Within r2SCAN+rVV10, one Kr atom in amorphous GeSe2 (at one cell's bottleneck, centred 2 Å from the nearest atom of the undisturbed glass, closest contact Kr to Se 3.25 Å, at the transition state) (remark: a learned potential made the glass; one of the path's saddles is unconfirmed, so the barrier may be too low) is found to have a Bader topological charge of Kr of -0.02 e, a largest atomic displacement u_max (glass atoms only) of 1.27 Å and a glass-network distortion energy ΔE_dist of 0.73 eV.